Simulation summary

With LAK, we obtain for CsHg4Bi3 (space group P4/mmm, tetragonal) a volume of 38 Å³/atom.